DFT results

We ran a collision-limit estimate on ωB97M(2)//PBE0-D3(BJ) on the gas-phase reaction ScCl2(NEt2) → ScCl2 + NEt2 (remark: not checked against measurements) and found that its log10 of an upper bound on the high-pressure rate constant in s⁻¹ at 200 °C is -22.5, its log10 of an upper bound on the high-pressure rate constant in s⁻¹ at 300 °C is -15.2 and its log10 of an upper bound on the high-pressure rate constant in s⁻¹ at 400 °C is -10.1.

When SrHfO3 perovskite (Pnma phase, (110) film biaxially strained by +2%, pseudocubic setting with a ≤ b) is calculated with PBEsol (remark: the same calculation in PBEsol on the r2SCAN+rVV10 structure missed its lab check), the high-frequency dielectric constant along a is 4.44, the b-axis optical permittivity is 4.44 and the ε^∞_cc is 4.43.

We ran rev-vdW-DF2 on the HCOOH adsorbate on Mo(321) and found that its smallest bond length between O of the adsorbate and Mo of the surface is 2.00 Å, its smallest bond length between C of the adsorbate and Mo of the surface is 2.29 Å, its length of the longest O-C bond within the adsorbed species is 1.46 Å, its C–H bond distance in the adsorbate is 1.10 Å and its O–H bond distance in the adsorbate is 0.99 Å.

When AlCl2/Al3Ti(110) (Al-terminated) is calculated with rev-vdW-DF2, the smallest bond length between Al of the adsorbate and Ti of the surface is 2.59 Å, the shortest aluminum-aluminum bond from adsorbate to surface is 2.88 Å, the smallest bond length between Cl of the adsorbate and Al of the surface is 2.54 Å and the length of the longest Al-Cl bond within the adsorbed species is 2.27 Å.

We ran r2SCAN+rVV10 + SOC on Mn_Mo defect in a free-standing 2H-MoSe2 monolayer (remark: such values missed their lab check) and found that its ε(−/2−) − Ev is 1.98 eV, its Ec − ε(−/2−) is -0.52 eV and its Fermi-level position of the -1/-2 charge-state transition, with the vacuum level as zero is -3.50 eV.

When the reaction Mo(N(CH3)2)(NH)* → Mo(N(CH3)2)N* + H* on Mo/N-terminated β-Mo2N(001) is calculated with rev-vdW-DF2, the N–H distance in the transition state, breaking bond is 1.50 Å, the rigid-slab imaginary frequency at the first-order saddle point, given as a positive number is 1325 cm^-1, the net Bader charge of the adsorbate at the transition state is -0.75 e and the ZPE difference between transition state and initial state is -0.16 eV.

We ran r2SCAN + T-matrix and Boltzmann transport on As on C's site in C (Fd-3m) (charge +1, no free-carrier scattering) (remark: this method missed its lab check on dopants that give free carriers) and found that its defect density required to reduce the lattice thermal conductivity by 10% at room temperature is 1.4e+18 cm⁻³ and its defect density required to reduce the lattice thermal conductivity by 50% at room temperature is 2.2e+19 cm⁻³.

We ran r2SCAN on an O atom (bonded to 4 In; to 3 In and 1 Ga without the defect; 2.97 Å from the defect) at interstitial H (charge -1; as H on metal; nearest metals In at 1.7 Å, Zn at 2.7 Å, In at 2.7 Å, Zn at 3.9 Å and Ga at 3.9 Å) in underdense amorphous InGaZnO4 of density 5.53 g/cm³ (remark: not checked against measurements; a learned potential made the glass; usually not the lowest form at this charge; includes a lasting rearrangement of the glass; without the cell's charged background, about 0.2 eV higher per unit of positive charge; with the core hole its sign may differ) and found that its initial-state O 1s core-level shift (CLS) from the mean O binding energy in the defect-free film is -0.26 eV and its initial-state O 1s core-level shift (CLS) from the same atom's binding energy in the pristine structure is 0.14 eV.

When gaseous AsH(NH2) (name: amidohydridoarsenic) is calculated with ωB97X-D3(BJ), the As–H distance (center to ligand) is 1.522 Å, the arsenic–nitrogen distance is 1.829 Å and the hydrogen–arsenic–nitrogen angle is 93 deg.

We ran r2SCAN on carbon in an interstitial position in wurtzite AlN (P6_3mc) (M_tot = 0 μ_B at q = +2, M_tot = 1 μ_B at q = +1, metastable state at q = +2) (remark: one vibration describes it poorly; such values missed their lab check) and found that its Huang–Rhys factor in charge state +2, starting from the geometry of charge state +1 is 13, its effective harmonic phonon energy of the q = +2 potential energy curve in the +2/+1 configuration coordinate diagram is 86 meV, its Huang–Rhys factor in charge state +1, starting from the geometry of charge state +2 is 15 and its effective harmonic phonon energy of the q = +1 potential energy curve in the +2/+1 configuration coordinate diagram is 92 meV.

We ran RPBE//r2SCAN+rVV10 on the etch step PF3(g) → F (on 1 Hf) + PF2 (on 2 Hf and 1 O) (PF3 breaking its P-F bond) on HfO2(-111) (monoclinic phase, bare surface) (periodic surface cell, 1.31 nm² in area) (remark: not checked against measurements; the path starts from an adduct; the saddle covers only a later part of the step) and found that its reaction barrier with respect to the adsorbed reactant is -0.05 eV, its transition-state energy relative to the separated reactants is -0.01 eV and its overall barrier (largest rise from any state to a later one) is 0.04 eV.

When an isolated pair of neutral He and Pb atoms (lowest electronic state found, head-on collision, by centre-of-mass energy) is calculated with scalar-relativistic PBE0 (remark: not checked against measurements; lacks spin-orbit coupling, which matters here), the internuclear separation at closest approach for E = 1 eV is 1.821 Å, the internuclear separation at closest approach for E = 3 eV is 1.547 Å, the internuclear separation at closest approach for E = 10 eV is 1.247 Å, the internuclear separation at closest approach for E = 30 eV is 0.983 Å and the internuclear separation at closest approach for E = 100 eV is 0.709 Å.

When Al(CH3)2Br adsorbed on Al-terminated Al3Ta(110) is calculated with rev-vdW-DF2, the shortest aluminum-aluminum bond from adsorbate to surface is 2.69 Å, the smallest bond length between Al of the adsorbate and Ta of the surface is 2.79 Å, the smallest bond length between Br of the adsorbate and Al of the surface is 2.57 Å, the smallest bond length between C of the adsorbate and Al of the surface is 2.15 Å, the Al–Br bond distance in the adsorbate is 2.55 Å and the length of the longest Al-C bond within the adsorbed species is 2.30 Å.

We ran ωB97X-D3(BJ) on gaseous NbOCl3 (name: trichlorooxoniobium) and found that its niobium–oxygen distance is 1.669 Å, its Nb–Cl distance (center to ligand) is 2.271 Å, its Cl–Nb–Cl angle is 111 deg and its chlorine–niobium–oxygen angle is 108 deg.

We ran optB88-vdW//rev-vdW-DF2 on the reaction Co(acac)* + H* → Co* + Hacac* on Al/Co-terminated CoAl(110) (Hacac: acetylacetone (enol), acac: acetylacetonate) (remark: this method puts whole depositions too far uphill; the program warned about an electronic state) and found that its surface reaction energy ΔE, each adsorbate in its own cell is 1.07 eV.

We ran r2SCAN molecular dynamics on the recoil ejection of F from the surface of pristine Si(100) in the p(2×2) buckled-dimer reconstruction after an uptake of 5.1 F atoms nm⁻² (6.887 eV primary knock-on atom F in the topmost position, 1 F–Si bond to the slab, directed along the normal toward vacuum, 1.18 nm² cell, 0 K, one simulation) and found that its upward displacement of the F atom at 6.74 fs is 0.53 Å, its upward displacement of the F atom at 14.88 fs is 1.06 Å, its upward displacement of the F atom at 25.3 fs is 1.58 Å, its upward displacement of the F atom at 36.26 fs is 2.02 Å and its upward displacement of the F atom at 52.2 fs is 2.53 Å.

When the reaction SiH3(NiPr2) → SiH3* + NiPr2* (SiH3(NiPr2) = (diisopropylamino)silane) at a full inhibitor layer of butanethiol (bound by BuSH → C4H9S* + ½ H2; 5.7 per nm²), less one molecule per cell, on clean (0001) facet of Ru (1.57 nm² of surface per supercell) is calculated with optB88-vdW//r2SCAN+rVV10 (remark: not checked against measurements; from a constrained structure, not a true saddle; the inhibitors move aside, over an unknown barrier), the transition-state energy relative to the separated reactants is 2.32 eV, the energy barrier with respect to the adsorbed state is 3.08 eV and the change in transition-state energy due to the inhibitor (inhibited − uninhibited, most favorable site on each) is 4.50 eV.

When a free-standing (101) film of 6 cation layers cut from tetragonal (P42/nmc) Hf0.5Zr0.5O2 (indexed on a 3.6 × 3.6 × 5.2 Å cell, Hf and Zr in alternate planes, bare, doped with 1 Ge for Hf per 45 Å² cell, dopants in the outermost cation layer) is calculated with one-shot HSE06 on r2SCAN+rVV10 orbitals and geometries (remark: not checked against measurements; the k-mesh can miss a band edge), the IP (surface near the dopants) is 7.74 eV, the ionisation potential of the surface furthest from the dopants is 7.78 eV, the electron affinity χ on the dopant side is 2.24 eV, the electron affinity χ on the far side of the film is 2.27 eV and the calculated bandgap energy (counting any surface states) is 5.51 eV.

When one HCl molecule on free-standing pristine hexagonal bilayer SiO2 is calculated with r2SCAN+rVV10, the ZPE corr. at the pass-through TS vs. free gas is 0.069 eV.

We ran r2SCAN+rVV10 on the reaction MoCl5 → MoCl4* + Cl* at a full inhibitor layer of ethanol (bound by EtOH + OH* → C2H5O* + H2O; 4.7 per nm²) on OH-terminated amorphous Ta2O5 (4.7 OH nm⁻²) (1.27 nm² of surface per supercell) (remark: not checked against measurements; in the adsorbed product the ligand only bridges to the surface; one patch of a glass that a learned potential made; the slab has a lower form) and found that its reaction energy from the separated reactants to the adsorbed products is -0.35 eV.

When the gas-phase proton-transfer reaction SiH3N(CH3)2 + HCOOH → SiH3OCHO + HN(CH3)2 is calculated with ωB97X-D3(BJ), the change in entropy from reactants to products at 298 K and 1 bar is -3.5 J/(mol K) and the ΔZPE_rxn is 2.4 kJ/mol.

When zinc on the Ni sublattice at the Σ3 (112)[1-10] symmetric tilt grain boundary in NiAl with the CsCl structure (boundary loaded with 1.24 solute atoms per nm²) is calculated with r2SCAN + Landauer transport (remark: this method missed its lab check on pure metals' clean boundaries; may not be converged), the excess specific resistance relative to the clean boundary is 0.019 fΩ m², the RA is 0.310 fΩ m², the average electron reflection coefficient is 24.5 % and the G/A (Landauer) is 0.7910 ×10¹⁵ S/m².

We ran harmonic transition-state theory on RPBE//rev-vdW-DF2 on loss of a C atom from CH3CC* to the Ir(111) surface, leaving CH3C* + C* (remark: the saddle has no imaginary mode on a rigid slab; the barrier may be too low, as DFT didn't follow the whole path) and found that its log10 of the forward rate coefficient in s⁻¹ at 200 °C is 5.1, its log10 of the forward rate coefficient in s⁻¹ at 300 °C is 6.4, its log10 of the forward rate coefficient in s⁻¹ at 400 °C is 7.4 and its log10 of the reverse reaction rate per site in s⁻¹ at unit coverages and 300 °C is 0.8.

When the reaction N2* → 2 N* on Co/Si-terminated CoSi(100) is calculated with rev-vdW-DF2 (remark: this method missed its lab check), the forward activation barrier from the adsorbed reactant is 2.61 eV and the transition-state level on the energy profile, with the gas-phase reactant as zero is 1.60 eV.

We ran transition-state theory on r2SCAN+rVV10 on the reaction BH2* → BH* + H* (decomposition of an adsorbed fragment; the group's H moves to a surface Ge atom that is three or more bonds from its site, and its B atom bonds to a surface Ge atom that is two bonds from its site) at the two atoms of one dimer (Ge-BH2 and Ge-H) on otherwise adsorbate-free Ge(001)-2×1 at −1.5% in-plane strain (slab model with a 2.48 nm² lateral cell) (remark: this method missed its lab check on barriers; a state with two lone dangling bonds may have a lower, spin-polarized form; the surface rearranged as it relaxed) and found that its log₁₀ of the first-order rate constant for barrier crossing at 300 °C, in s⁻¹ is -2.7, its log₁₀ of the first-order rate constant for barrier crossing at 400 °C, in s⁻¹ is -0.4 and its log₁₀ of the first-order rate constant for barrier crossing at 500 °C, in s⁻¹ is 1.4.

We ran HSE06 on r2SCAN+rVV10 geometries on substitutional Y_Hf defect at the (010) 180° domain wall of Pca2_1 HfO2 (with the tetragonal pattern reversed and the polar layers in register, which is locally Pbca, at +1% biaxial strain across the polar axis, charge -1, defect at (0, 0, 0) of the non-polar parent's cell, one defect per 53 Å² of wall, wall moving with oxygen crossing the cation plane) (remark: not checked against measurements; uncorrected for its images' field, which can attract the wall) and found that its energy barrier for the domain wall to step through the defect in the easier direction is 1.079 eV, its energy barrier for the domain wall to step through the defect in the harder direction is 1.087 eV, its overall activation energy for the domain wall to cross the defect, easier direction is 1.079 eV and its overall migration barrier of the domain wall past the defect in the harder direction is 1.087 eV.

When HfCl4 adsorbed on a full inhibitor layer of methanethiol (bound by MeSH → CH3S* + ½ H2; 6.1 per nm²) on clean (111) facet of Cu (1.48 nm² of surface per supercell) is calculated with r2SCAN+rVV10 (remark: not checked against measurements; the inhibitors move aside, over an unknown barrier), the energy of molecular adsorption, with negative values meaning bound is -1.03 eV.

When the reactant complex of the gas-phase reaction Ru(C2H5)Cp(CO) + Si(OH)(CH3)(OSiH3)2 → RuH(OSi(CH3)(OSiH3)2)(C2H5)Cp(CO) (singlet; second reactant: a molecular model of a silanol beside a methyl; surface modeled: a low-k organosilicate) is calculated with PBE0-D3(BJ)//ωB97X-D3(BJ) (remark: not checked against measurements), the enthalpy at 298 K with respect to the infinitely separated reactants is -45.8 kJ/mol.

We ran ωB97X-D3(BJ) on gaseous IrF(CO)⁻ (doublet, anion of: carbonylfluoroiridium) and found that its iridium–fluorine distance is 2.002 Å, its iridium–carbon distance is 1.777 Å and its carbon–iridium–fluorine angle is 180 deg.

We ran PBEsol on random substitution of carbon by nitrogen in TaC (Fm-3m) (c = 12.0/100 per lattice site, or 24% relative to C sites only) and found that its typical N–N NN distance is 3.08 Å, its typical nearest-neighbor distance from N to C is 3.10 Å, its typical nearest-neighbor distance from N to Ta is 2.22 Å, its typical C–C NN distance is 3.12 Å, its typical nearest-neighbor distance from C to Ta is 2.17 Å and its typical Ta–Ta NN distance is 3.06 Å.

We ran scalar-relativistic ωB97M-V on an isolated pair of neutral Ti and Lu atoms (lowest electronic state found, classical scattering by the repulsive part of the potential, by centre-of-mass energy) (remark: not checked against measurements) and found that its σm at 100 eV is 4.03 Å², its σm at 300 eV is 2.56 Å², its σm at 1000 eV is 1.44 Å² and its σm at 3000 eV is 0.769 Å².

We ran r2SCAN on S substituting for Si at the Σ9 (221)[1-10] symmetric tilt grain boundary in fluorite CoSi2 (one solute atom per 1.27 nm²) (remark: not checked against measurements) and found that its segregation energy at the most stable site, relative to a substitutional site in bulk CoSi2 (negative = favorable segregation) is -0.81 eV.